DFT results

* monoclinic ZnCdGe₂N₄ in Pc, no. 7: SevenNet-0 (machine-learned potential) enthalpy of formation -0.1 eV/atom
* hexagonal MgYAu₂ in P6₃/mmc, no. 194, Mn dopant on a Mg site (Mn_Mg), 1 in 8: DFT (r2SCAN) density of states within about 0.4 eV of the Fermi energy 0.508 states/eV per atom, spin polarization ratio near the Fermi energy 0.15 %, net magnetic moment of the simulation cell (spin only) 3.746 Bohr magnetons, largest atomic spin magnetic moment 4.353 Bohr magnetons
* rhombohedral ScMoO₂ in R3̄m, no. 166: hybrid DFT (HSE06) density of states within about 0.2 eV of the Fermi energy 0.350 states/eV per atom, average Fermi velocity 6.371 10⁵ m/s
* cubic AuSnSb(001) slab in P2₁3, no. 198, 10.0 Å film: WC density of states within about 0.2 eV of the Fermi energy 0.350 states/eV per atom
* orthorhombic BaSr₂CaS₄ in Cmmm, no. 65: DFT-PBEsol Debye temperature from elastic constants 327.1 K, hole conductivity effective mass (directional harmonic mean) 0.504 m_0
* low cristobalite (SiO₂): PBEsol+SOC calculated widest gap in the density of states around E_F 5.621 eV, calculated HOMO-LUMO gap 5.621 eV [expt.: SiO2 (amorphous, fused silica): band gap 9.0 eV (298 K)]
* tetragonal ScNbGe(001) slab in I4/mmm, no. 139, 7.4 Å film: HSE12 (remark: doubtful: it includes the strain energy of another functional's geometry) surface energy σ 1.0 J/m²
* tetragonal Fe₄Ir(110) slab in I4/m, no. 87, 13.7 Å film: PBEsol+DMFT calculated bandgap 0.0 eV
* tetragonal Sr₂Fe₂OS₂F₂ in I4/mmm, no. 139, neutral S-site vacancy (V_S), 36-atom cell: hybrid DFT (HSE06) (remark: doubtful) net magnetic moment of the simulation cell (spin only) 30 Bohr magnetons
* monoclinic AgHg₂InSe₃S in Cm, no. 8: PET-MAD-S 1.6 (machine-learned potential) VRH shear modulus G 12.33 GPa, isotropic Young's modulus in the Voigt–Reuss–Hill (VRH) scheme 33.83 GPa, maximum zone-centre vibrational frequency of the computational cell 282.5 cm-1, ΔE_mix vs. I4̄2m AgHg₂InS₄ and I4̄2m AgHg₂InSe₄ 1.069 meV per atom, Poisson's ratio (Hill) 0.372, polycrystalline longitudinal elastic wave velocity v_l 3.019 km s⁻¹
* TaNbCu3Al3 in P4mm, Li substituting for Cu (next to 2 Al, 6 Cu, 2 Nb and 2 Ta), 1 in 12: WC (remark: doubtful: it includes the strain energy of another functional's geometry) substitution energy 0.7 eV
* monoclinic NaHClBr in Cm, no. 8, S dopant on a Br site (S_Br), 1 in 9: RS-DDH calculated HOMO-LUMO gap 4.195 eV, net magnetic moment of the simulation cell (spin only) 1 Bohr magnetons, largest atomic spin magnetic moment 0.524 Bohr magnetons
* monoclinic Fe₃Pt₄Ni₂ in C2/m, no. 12: r²SCAN+rVV10 total magnetic moment per atom 1.4 Bohr magnetons per atom
* tetragonal Ti₈Co₅Ir₃ in I4/mmm, no. 139: hybrid DFT (HSE06) (remark: doubtful: it includes the strain energy of another functional's geometry) enthalpy of formation -0.8 eV/atom
* tetragonal YCo₂Ge₂(100) slab in I4/mmm, no. 139, 5.8 Å film: DFT (r2SCAN) surface energy σ 2.0 J/m²
* orthorhombic MgY₃Pd₂CuAl₂ in Amm2, no. 38, neutral Cu on the Pd site (Cu_Pd), 36-atom cell: hybrid DFT (HSE06) density of states within about 0.4 eV of the Fermi energy 0.511 states/eV per atom
* Cd2GeAs4 in Pnma, Li substituting for Cd, 1 in 8: LDA+U (remark: doubtful) calculated HOMO-LUMO gap 0.000 eV
* triclinic HPb₂PF₁₀ in P1̄, no. 2: hybrid DFT (HSE06) calculated widest gap in the density of states around E_F 6.973 eV, calculated HOMO-LUMO gap 6.973 eV
* tetragonal CuGaAl in P4/nmm, no. 129: GAM density of states within about 0.2 eV of the Fermi energy 0.276 states/eV per atom
* V6WMo in Amm2, neutral V vacancy (site 2 of 4), 32-atom cell: r²SCAN+SOC density of states within about 0.4 eV of the Fermi energy 1.242 states/eV per atom
* orthorhombic Mg₂ZrIr₃ in Cmmm, no. 65: DFT-PBEsol Debye temperature from elastic constants 342.9 K
* tetragonal ordered Ta₀.₇₅Nb₀.₂₅ in P4/mmm, no. 123, neutral Ta-site vacancy (V_Ta) (next to 4 Nb and 4 Ta), 32-atom cell: DFT-PBEsol (remark: doubtful) density of states within about 0.4 eV of the Fermi energy 1.206 states/eV per atom
* tetragonal MgScHf(100) slab in P4/nmm, no. 129, 11.1 Å film: DFT-PBEsol vacuum work function 3.3 eV
* Sc2SbTe in P63/mmc, (11-20) surface, 10.2 Å film: DFT (r2SCAN) vacuum work function 3.8 eV
* tetragonal MgTa₄Rh₅(110) slab in P4/mmm, no. 123, 8.2 Å film: hybrid DFT (HSE06) calculated bandgap 0.0 eV
* CdSc2In in C2/m: DFT (LDA) density of states within about 0.4 eV of the Fermi energy 0.801 states/eV per atom
* TiNb2Ge6 in C222, (001) surface, 13.5 Å film: DFT-PBEsol surface energy σ 2.1 J/m²
* ZnSiO3 in Pnma, (100) surface, 9.8 Å film: rigid-ion Morse (force field) surface energy σ 1.6 J/m²
* RbPtF6 in R-3m: DFT-PBEsol calculated bandgap 0.0 eV
* trigonal Ba₆GaSb₂ in P31m, no. 157, neutral Sb-site vacancy (V_Sb), 27-atom cell: DFT (r2SCAN) density of states within about 0.4 eV of the Fermi energy 0.971 states/eV per atom
* cubic Ta₆PtSn in Pm3̄, no. 200, neutral Pt on the Sn site (Pt_Sn), 32-atom cell, from the pure elements: MS1 formation energy E_f -2.0 eV
* orthorhombic NaCoF₃(100) slab in Pnma, no. 62, 8.4 Å film: HSEsol (remark: not the ground state) EA 2.4 eV